Simulation summary

CdAlAsSe in R3m by a search for surface states (r2SCAN) → theoretical reach of empty surface states into the gap 0.00 eV, theoretical reach of filled surface states into the gap 0.00 eV, theoretical part of the gap that surface states fill 0.00 eV
TiAs in P63/mmc, interstitial B by r²SCAN → binding energy of one added B atom -2.12 eV, volume that one added B atom takes up 0.8 Å³, change of the cell's net moment with one B atom added 0.00 μB